Calculated properties

Hf₂SnSe₅Te (Cm, monoclinic), neutral antisite tin on the hafnium sublattice (Sn_Hf) (next to 5 Se and 1 Te), 27 atoms per supercell, pure elements as reference; PET-MAD-S 1.6+D3(BJ) (machine-learned potential); E_f 3.41 eV
K2RbH2F (I4/mmm), neutral Rb-on-K antisite defect, 30-atom simulation cell, with respect to the elemental phases; PBEsol; E_f 0.09 eV
Mg3YCu8 (P1), neutral Mg-on-Cu antisite (site 1 of 4), 36-atom cell, from the pure elements; HSE06 (remark: doubtful: it includes the strain energy of another functional's geometry); E_f 0.77 eV
Ta2AlC MAX phase (P63/mmc), neutral H interstitial, 32-atom cell, from the pure elements; LDA (remark: doubtful: it includes the strain energy of another functional's geometry); E_f 0.05 eV
cadmium mercury zinc sulfide CdHg₂ZnS₄ (R3m, rhombohedral), neutral sulfur vacancy (V_S) (next to 3 Cd and 1 Hg), 32 atoms per supercell, pure elements as reference; PBEsol; E_f 1.96 eV
Mn11Si5 (Pm-3m), neutral Si-on-Mn antisite (next to 3 Mn and 5 Si), 32-atom cell, Si-rich; AM05 (remark: doubtful: it includes the strain energy of another functional's geometry); E_f 0.34 eV
Au-Cu compound Au₅Cu₇ (C2/m, monoclinic), neutral copper vacancy (V_Cu) (site 4 of 4), 36-atom simulation cell, Au-rich chemical potentials; HSE06 (remark: doubtful: it includes the strain energy of another functional's geometry); E_f 0.74 eV
Sc2InN3 (C2/c), neutral Sc vacancy (site 2 of 2), 36-atom cell, from the pure elements; PET-OMat-S (machine-learned potential); E_f 8.66 eV
vanadium manganese gallium carbide V₃MnGa₂C₂ (P3m1, trigonal), neutral hydrogen interstitial defect (Hᵢ), 32 atoms per supercell, pure elements as reference; r2SCAN; E_f 0.58 eV
SnGe₇Se₇Te (Pmm2, orthorhombic), neutral germanium vacancy (V_Ge) (site 1 of 5), 32 atoms per supercell, pure elements as reference; r2SCAN+SOC (remark: doubtful: it includes the strain energy of another functional's geometry); E_f 0.02 eV
Pd-Au-In compound PdAu₅In₂ (Pbam, orthorhombic), neutral palladium vacancy (V_Pd), 32 atoms per supercell, pure elements as reference; PBEsol; E_f 0.83 eV
Mg-Au-Ag compound Mg₂Au₂Ag (P4/mbm, tetragonal), neutral antisite magnesium on the silver sublattice (Mg_Ag), 30 atoms per supercell, pure elements as reference; PET-OMat-S (machine-learned potential); E_f -0.61 eV
Hf6C3N2O (P-1), neutral Hf vacancy (next to 3 C and 3 N), 36-atom cell, from the pure elements; HSE06 (remark: doubtful: it includes the strain energy of another functional's geometry); E_f 4.56 eV
FrPbCO₃F (P6̄m2, hexagonal), neutral interstitial fluorine (Fᵢ), 28 atoms per supercell, pure elements as reference; r2SCAN; E_f -0.58 eV
PdGa4Al (I4/mcm), neutral Ga-on-Pd antisite, 24-atom cell, from the pure elements; r2SCAN (remark: doubtful); E_f 2.72 eV
CoPt6Ni5 (P4/mmm), neutral Co vacancy, 48-atom cell, from the pure elements; r2SCAN; E_f 1.18 eV
barium palladium telluride BaPdTe (P6₃/mmc, hexagonal), neutral palladium vacancy (V_Pd), 24 atoms per supercell, pure elements as reference; HSE06 (remark: doubtful: it includes the strain energy of another functional's geometry); E_f 0.54 eV
VCo4Al5 (P4/mmm), neutral V vacancy, 40-atom cell, from the pure elements; HSE06 (remark: doubtful: it includes the strain energy of another functional's geometry); E_f 1.53 eV
Ru-Rh-Pt-Al compound RuRhPtAl₃ (Amm2, orthorhombic), neutral antisite rhodium on the platinum sublattice (Rh_Pt), 24 atoms per supercell, pure elements as reference; HSE06 (remark: doubtful: it includes the strain energy of another functional's geometry); E_f -0.34 eV
Sr-Pd-Zn compound SrPd₂Zn (C2/m, monoclinic), neutral strontium vacancy (V_Sr) (20-fold site), 36 atoms per supercell, pure elements as reference; BEEF-vdW (remark: doubtful: it includes the strain energy of another functional's geometry); E_f 1.51 eV
Sr-In-Al compound Sr₂In₂Al (C2/m, monoclinic), neutral interstitial strontium (Srᵢ), 30 atoms per supercell, pure elements as reference; PET-MAD-S 1.6 (machine-learned potential); E_f 1.30 eV
zirconium tantalum tungsten carbide Zr₂Ta₂WC₅ (C2/m, monoclinic), neutral hydrogen interstitial defect (Hᵢ), 30 atoms per supercell, pure elements as reference; vdW-DF3-opt1 (remark: doubtful: it includes the strain energy of another functional's geometry); E_f 1.42 eV
PtPbAsO₆ (P312, trigonal), neutral oxygen vacancy (V_O), 27 atoms per supercell, pure elements as reference; HSE06 (remark: doubtful: it includes the strain energy of another functional's geometry); E_f 0.86 eV
La-Ir-Sn compound LaIr₆Sn₄ (P6̄m2, hexagonal), neutral tin vacancy (V_Sn) (9-fold site), 33 atoms per supercell, pure elements as reference; HSE06 (remark: doubtful: it includes the strain energy of another functional's geometry); E_f 2.87 eV